SiO2 on (001) silicon, O atom (bonded to 1 H at 0.98 Å and 1 Si at 1.60 Å with an angle of 122°; 3.2 Å from the defect's centre; 3.9 Å into the amorphous SiO2 from the interface) at a Si dangling bond (backed by three O) with added NH2 (charge 0; 2.7 Å into the amorphous SiO2 from the interface) in a stack
functional: PBEsol ΔSCF on HSE06 geometries
remark: atoms' shifts narrowly missed their lab check; one small model of the interface
O 1s core-level shift with respect to the mean binding energy in the interior of a-SiO2 without the defect: -0.62 eV
oxygen 1s chemical shift excluding final-state screening, referred to the average photoemission line inside the amorphous SiO2 film without the defect: -0.72 eV
O 1s final-state shift, referenced to the mean peak position in the interior of the pristine amorphous SiO2: 0.10 eV

cubic Y2O3 in Ia-3, Cl on O's site, charge +1, atom: O with 4 Y at 2.14 to 2.36 Å, 4.7 Å from the defect
functional: PBEsol ΔSCF on r²SCAN geometries
remark: such values missed their lab check
change in oxygen 1s binding energy from its perfect-crystal value: 0.53 eV

hydroxylated (-111) face of monoclinic-phase HfO2 bearing 2.3 terminal and 2.3 bridging OH groups per square nanometer, O atom (bonded to C, and to Hf of the surface; one of 2 alike) of intact adsorbed tricarbonyl(1,3-cyclohexadiene)ruthenium, coverage 0.76 × 10¹⁴ cm⁻²
functional: HSE06 ΔSCF on r²SCAN+rVV10 geometries
remark: not checked against measurements
core-level O 1s binding-energy shift (relative to O bonded to C in gaseous Ru(chd)(CO)3): -0.18 eV

non-crystalline InGaZnO4 formed by cooling at 3 kelvin per picosecond, O atom (neighbours Ga at 1.88 Å (which has 4 O), In at 2.13 Å (6 O), In at 2.15 Å (5 O); 2.44 Å from the defect) at an O vacancy holding one H (charge +1; as H on metal; the missing O was bonded to 3 In and 1 Zn; nearest metals In at 2.1 Å, In at 2.1 Å, In at 2.5 Å, Zn at 2.7 Å and Ga at 3.1 Å)
functional: HSE06 ΔSCF on r²SCAN geometries
remark: not checked against measurements; a learned potential made the glass; without the cell's charged background, about 0.2 eV higher per unit of positive charge
ΔBE(O 1s) relative to the O mean in the defect-free film: -0.18 eV

alpha-quartz SiO2, H at an interstitial site paired with As replacing Si, charge 0, atom: O with 1 H at 0.97 Å and 1 Si at 1.60 Å, 1.0 Å from the defect
functional: r²SCAN ΔSCF
remark: such values missed their lab check
change in oxygen 1s binding energy from its perfect-crystal value: -0.64 eV
initial-state O 1s binding-energy shift with respect to the pristine crystal: -0.82 eV
final-state term of the O 1s CLS (referenced to the defect-free bulk): 0.18 eV

amorphous 2:1:1 indium-gallium-zinc oxide, O atom (neighbours Zn at 1.96 Å (which has 4 O), Zn at 1.98 Å (4 O), In at 2.25 Å (5 O), In at 2.29 Å (6 O); 2.46 Å from the defect) at interstitial H (charge -1; as H on metal; nearest metals Zn at 1.6 Å, In at 2.1 Å, Ga at 2.7 Å, Zn at 2.8 Å and In at 3.2 Å)
functional: HSE06 ΔSCF on r²SCAN geometries
remark: not checked against measurements; a learned potential made the glass; usually not the lowest form at this charge; without the cell's charged background, about 0.2 eV higher per unit of positive charge
ΔBE(O 1s) relative to the O mean in the defect-free film: -0.36 eV

corundum (Al2O3), Ta at an interstitial site, charge +3, atom: O with 2 Al at 1.80 to 1.82 Å and 1 Ta at 1.90 Å, 1.9 Å from the defect
functional: HSE06 ΔSCF on r²SCAN geometries
remark: such values missed their lab check
change in oxygen 1s binding energy from its perfect-crystal value: 0.92 eV

(0001) GaN capped with Al2SiO5, O atom (bonded to 1 Si at 1.64 Å and 2 Al at 1.75 to 1.94 Å; 1.3 Å into the amorphous Al2SiO5 from the interface at the N face (000-1) of GaN) in a stack
functional: r²SCAN ΔSCF on HSE06 geometries
remark: atoms' shifts narrowly missed their lab check; one small model of the interface
O 1s core-level shift with respect to the mean binding energy in the a-Al2SiO5 interior: 0.11 eV

a-InZnO (In:Zn = 1:5), O atom (neighbours Zn at 1.97 Å (which has 4 O), Zn at 1.98 Å (4 O), Zn at 2.00 Å (3 O), In at 2.14 Å (5 O); 3.66 Å from the defect) at an O vacancy (charge 0; the missing O was bonded to 1 In and 3 Zn; nearest metals Zn at 1.6 Å, Zn at 1.7 Å, In at 2.2 Å, Zn at 2.6 Å and Zn at 3.1 Å)
functional: HSE06 ΔSCF on r²SCAN geometries
remark: not checked against measurements; a learned potential made the glass
ΔBE(O 1s) relative to the O mean in the defect-free film: 0.55 eV

amorphous 1:3:6 indium-gallium-zinc oxide, O atom (neighbours Zn at 1.88 Å (which has 3 O), Zn at 1.97 Å (4 O), Zn at 1.99 Å (4 O), In at 2.25 Å (6 O); 3.62 Å from the defect) at an O vacancy holding one H (charge -1; as H on metal; the missing O was bonded to 1 In and 2 Zn; nearest metals Zn at 1.8 Å, In at 2.1 Å, Zn at 2.8 Å, Zn at 2.8 Å and Zn at 3.0 Å)
functional: HSE06 ΔSCF on r²SCAN geometries
remark: not checked against measurements; a learned potential made the glass; it may ionize in a larger cell; metals trap two of the electrons, and in HSE06 such forms are almost never as stable as charge +1; without the cell's charged background, about 0.2 eV higher per unit of positive charge
ΔBE(O 1s) relative to the O mean in the defect-free film: -0.50 eV

clean (110)-oriented GaAs surface, O atom (bonded to 3 Ga of the surface) of reacted O3 (split into O2 (on As and Ga) and O (on Ga)), coverage 0.74 × 10¹⁴ cm⁻²
functional: PBEsol ΔSCF on r²SCAN+rVV10 geometries
remark: not checked against measurements; other products may be lower
O 1s XPS chemical shift referenced to the O-bonded O atom of gas-phase O3: -6.27 eV

HfO2/SiO2 on Si(001) (model 2), O atom (bonded to 2 Si at 1.62 to 1.70 Å with an angle of 129°; 3.3 Å from the defect's centre; 1.1 Å into the amorphous SiO2 from the Si/SiO2 interface at the channel's lower face) at a Si dangling bond (backed by three Si) (charge -1; 0.3 Å into the Si from the Si/SiO2 interface at the channel's lower face) in a stack
functional: PBEsol ΔSCF on HSE06 geometries
remark: atoms' shifts narrowly missed their lab check; one small model of the interface
ΔBE of O 1s (reference: mean line inside the a-SiO2 on top of the channel, defect absent): -1.44 eV
initial-state part of the O 1s shift (relative to the mean line inside the amorphous SiO2 on the channel's upper face without the defect): -0.71 eV
final-state (screening) part of the O 1s shift (relative to the mean line inside the amorphous SiO2 on the channel's upper face without the defect): -0.73 eV

Ga2O3 in the amorphous state, O atom (of a hydroxyl; neighbours Ga at 1.88 Å (which has 4 O), Ga at 1.99 Å (5 O); H at 0.983 Å; 0.98 Å from the defect) at interstitial H (charge +1; as a hydroxyl; nearest metals Ga at 2.4 Å, Ga at 2.5 Å, Ga at 2.7 Å, Ga at 3.1 Å and Ga at 3.3 Å)
functional: r²SCAN ΔSCF
remark: a learned potential made the glass; includes a lasting rearrangement of the glass; without the cell's charged background, about 0.2 eV higher per unit of positive charge
ΔBE(O 1s) relative to the O mean in the defect-free film: 1.25 eV

adsorbate-free β-Si3N4(0001), O atom (in OH; bonded to H, and to Si of the surface; donating an H bond to N) of reacted H2O (split into OH (on Si) and H (on N)), coverage 0.67 × 10¹⁴ cm⁻²
functional: HSE06 ΔSCF on r²SCAN+rVV10 geometries
remark: not checked against measurements; the surface is metastable, as it has a lower form; other products may be lower
E_B(O 1s) − E_B(O 1s of O bonded to 2 H in gas-phase H2O): -2.92 eV

amorphous 10:1:1 indium-gallium-zinc oxide, O atom (of a hydroxyl; neighbours In at 2.20 Å (which has 5 O), In at 2.22 Å (6 O), In at 2.25 Å (5 O); H at 0.971 Å; 0.97 Å from the defect) at interstitial H (charge -1; as a hydroxyl; nearest metals In at 2.4 Å, In at 2.5 Å, In at 2.5 Å, In at 2.6 Å and In at 3.1 Å)
functional: HSE06 ΔSCF on r²SCAN geometries
remark: a learned potential made the glass; it may ionize in a larger cell; metals trap two of the electrons, and in HSE06 such forms are almost never as stable as charge +1; includes a lasting rearrangement of the glass; without the cell's charged background, about 0.2 eV higher per unit of positive charge
ΔBE(O 1s) relative to the O mean in the defect-free film: 2.19 eV

SiO2 on polar 4H-SiC surfaces, O atom (bonded to 1 H at 0.96 Å and 1 Si at 1.60 Å with an angle of 119°; 4.8 Å from the defect's centre; 3.5 Å into the amorphous SiO2 from the interface at the Si face (0001) of 4H-SiC) at an O vacancy (charge 0; 3.8 Å into the amorphous SiO2 from the interface at the C face (000-1) of 4H-SiC) in a stack
functional: PBEsol ΔSCF on HSE06 geometries
remark: atoms' shifts narrowly missed their lab check; one small model of the interface
O 1s CLS vs. the same atom with the defect absent: 0.13 eV
initial-state contribution to the O 1s core-level shift relative to the same atom without the defect: 0.11 eV
core-hole screening contribution to the O 1s shift with respect to the same atom in the absence of the defect: 0.02 eV

orthorhombic-phase (100) Hf0.5Zr0.5O2 on top of a-SiO2, O atom (bonded to 1 Si at 1.69 Å, 1 Zr at 2.17 Å and 1 Hf at 2.24 Å; 3.7 Å from the defect's centre; 1.2 Å into the orthorhombic Hf0.5Zr0.5O2 from the interface) at an O vacancy (charge +2; 2.1 Å into the amorphous SiO2 from the interface) in a stack
functional: PBEsol ΔSCF on HSE06 geometries
remark: atoms' shifts narrowly missed their lab check; one small model of the interface; the alloy is an ordered stand-in; includes a wider rearrangement of the stack
O 1s CLS vs. the same atom with the defect absent: 0.82 eV
initial-state contribution to the O 1s core-level shift relative to the same atom without the defect: 0.39 eV
core-hole screening contribution to the O 1s shift with respect to the same atom in the absence of the defect: 0.43 eV

Cu2O in Pn-3m, Mg on Cu's site, charge +1, atom: O with 3 Cu at 1.85 to 1.87 Å and 1 Mg at 1.94 Å, 1.6 Å from the defect
functional: PBEsol ΔSCF on r²SCAN geometries
remark: such values missed their lab check
change in oxygen 1s binding energy from its perfect-crystal value: 0.11 eV

monoclinic HfO2(010) between W(110) electrodes, O atom (bonded to 2 W at 2.08 to 2.29 Å and 2 Hf at 2.08 to 2.32 Å; 1.7 Å into the monoclinic HfO2(010) from the electrode's outer plane) in a stack
functional: r²SCAN ΔSCF
remark: atoms' shifts narrowly missed their lab check; one small model of the interface; the shift's zero is unsure by a few tenths of an eV
E_B − ⟨E_B⟩ for O 1s (average taken in monoclinic HfO2(010), 3–5.5 Å from the metal): -0.34 eV

model 2 of the amorphous SiO2/amorphous InGaZnO4 heterostructure, O atom (bonded to 2 Ga at 1.86 to 1.96 Å and 1 Zn at 1.93 Å; 3.1 Å from the defect's centre; 3.4 Å into the amorphous InGaZnO4 from the interface) at an O vacancy with added 2 F (charge 0; 2.9 Å into the amorphous InGaZnO4 from the interface) in a stack
functional: r²SCAN ΔSCF on HSE06 geometries
remark: atoms' shifts narrowly missed their lab check; one small model of the interface; includes a wider rearrangement of the stack
O 1s core-level shift with respect to the mean binding energy in the interior of a-InGaZnO4 without the defect: 0.00 eV

a-Al2O3-coated WSe2 monolayer, O atom (bonded to 2 Al at 1.68 Å with an angle of 119°; 2.0 Å into the amorphous Al2O3 from the interface) in a stack
functional: PBEsol ΔSCF on HSE06+D3(BJ) geometries
remark: atoms' shifts narrowly missed their lab check; one small model of the interface
O 1s core-level shift with respect to the mean binding energy in the a-Al2O3 interior: -0.67 eV
O 1s XPS shift (initial-state part, referenced to the average peak position inside the amorphous Al2O3 film): -0.56 eV
ΔBE(O 1s) from final-state screening (vs. a-Al2O3 interior average): -0.11 eV

monoclinic HfO2(001) on amorphous SiO2, O atom (bonded to 1 Si at 1.71 Å and 2 Hf at 2.10 to 2.12 Å; 2.1 Å from the defect's centre; 0.5 Å into the monoclinic HfO2 from the interface) at an O vacancy (charge +2; 2.6 Å into the monoclinic HfO2 from the interface) in a stack
functional: PBEsol ΔSCF on HSE06 geometries
remark: atoms' shifts narrowly missed their lab check; one small model of the interface
O 1s CLS vs. the same atom with the defect absent: 1.25 eV
initial-state contribution to the O 1s core-level shift relative to the same atom without the defect: 1.36 eV
core-hole screening contribution to the O 1s shift with respect to the same atom in the absence of the defect: -0.11 eV

clean (100)-oriented TiN surface, O atom (in C2F3O2; bonded to C, and to Ti of the surface; one of 2 alike) of reacted CF3COOH (split into C2F3O2 (on Ti) and H (on N)), coverage 0.86 × 10¹⁴ cm⁻²
functional: RPBE ΔSCF on r²SCAN+rVV10 geometries
remark: not checked against measurements; other products may be lower
ΔBE(O 1s) vs. O bonded to C in CF3COOH(g) (adsorbate-free surface work function Φ added): -4.52 eV

C in Fd-3m, O on C's site next to Sn on C's site, charge -2, atom: O with 1 C at 1.27 Å and 1 Sn at 1.82 Å, part of the defect
functional: r²SCAN ΔSCF
remark: such values missed their lab check
O 1s core-level shift with respect to the oxygen interstitial in the 0 charge state: -4.44 eV
initial-state term of ΔE_B(O 1s) (reference: interstitial O, defect charge 0): -3.86 eV
final-state screening term in ΔE_B(O 1s) relative to O_i(q = 0): -0.58 eV

monoclinic ZrO2 in No. 14, Cl replacing O, charge -1, on the O site with 3 Zr at 2.05 to 2.16 Å, atom: O with 4 Zr at 2.06 to 2.28 Å, 4.4 Å from the defect
functional: HSE06 ΔSCF on r²SCAN geometries
remark: such values missed their lab check; less sure, as charge may have moved towards the hole
oxygen 1s core-electron binding energy minus its value at the same site in the defect-free lattice: 0.25 eV
O 1s core-level shift with respect to the site-averaged pristine bulk value: 0.50 eV

Si2N2O in Cmc21, O on N's site next to O on N's site, charge -2, atom: O with 2 Si at 1.63 to 1.74 Å, part of the defect
functional: HSE06 ΔSCF on r²SCAN geometries
remark: such values missed their lab check
change in oxygen 1s binding energy from its perfect-crystal value: -2.80 eV

uncovered (111) face of copper, O atom (bonded to H and C) of intact adsorbed tBuCOOH, coverage 1.14 × 10¹⁴ cm⁻²
functional: RPBE ΔSCF on r²SCAN+rVV10 geometries
remark: not checked against measurements
core-level O 1s binding-energy shift (relative to O bonded to H and C in gaseous tBuCOOH, after adding the adsorbate-free surface's work function): -1.63 eV

orthorhombic Hf0.5Zr0.5O2 between W(001) electrodes with 6.0 more O per nm², O atom (bonded to 1 W at 1.85 Å and 1 Hf at 1.95 Å with an angle of 127°; 2.7 Å from the defect's centre; 1.5 Å into the orthorhombic Hf0.5Zr0.5O2 from the electrode's outer plane that the polarization points away from) at F on O's site (1.9 Å into the orthorhombic Hf0.5Zr0.5O2 from the electrode's outer plane that the polarization points away from) in a stack
functional: LAK ΔSCF on r²SCAN geometries
remark: atoms' shifts narrowly missed their lab check; one small model of the interface; the stack has a lower, rebuilt form; the shift's zero is unsure by a few tenths of an eV
core-level O 1s binding-energy shift (relative to the mean line 3 to 5.5 Å from the metal in the orthorhombic Hf0.5Zr0.5O2 without the defect): -0.37 eV

amorphous In-Zn oxide (In:Zn = 5:1), O atom (neighbours In at 2.14 Å (which has 6 O), In at 2.16 Å (5 O), In at 2.16 Å (6 O), In at 2.32 Å (6 O)), defect-free, quenched sample 1
functional: HSE06 ΔSCF on r²SCAN geometries
remark: not checked against measurements; a learned potential made the glass
ΔBE(O 1s) relative to the O mean in the defect-free film: 0.29 eV

amorphous 5:1:3 indium-gallium-zinc oxide, O atom (of a hydroxyl; neighbours Zn at 2.00 Å (which has 3 O), Zn at 2.11 Å (4 O), Zn at 2.16 Å (5 O); H at 0.991 Å; 0.99 Å from the defect) at interstitial H (charge -1; as a hydroxyl; nearest metals Zn at 2.3 Å, Zn at 2.6 Å, Zn at 2.6 Å, In at 2.7 Å and Ga at 3.0 Å)
functional: r²SCAN ΔSCF
remark: a learned potential made the glass; it may ionize in a larger cell; metals trap two of the electrons, and in HSE06 such forms are almost never as stable as charge +1; without the cell's charged background, about 0.2 eV higher per unit of positive charge
ΔBE(O 1s) relative to the O mean in the defect-free film: 0.94 eV

uncovered (0001) face of ruthenium, O atom (in C5H7CuO2; bonded to C and Cu) of the adsorbed product of the step Cu(acac)2 → Cu(acac)* + acac*, coverage 0.99 × 10¹⁴ cm⁻²
functional: RPBE ΔSCF on r²SCAN+rVV10 geometries
remark: not checked against measurements; the product may have lower forms
O 1s binding energy shift relative to O bonded to 2 H in gas-phase H2O, with the work function of the adsorbate-free surface added: -3.93 eV

amorphous In2O3, O atom (neighbours In at 2.06 Å (which has 6 O), In at 2.11 Å (6 O), In at 2.17 Å (5 O)), defect-free, quenched sample 3
functional: r²SCAN ΔSCF
remark: not checked against measurements; a learned potential made the glass
ΔBE(O 1s) relative to the O mean in the defect-free film: -0.48 eV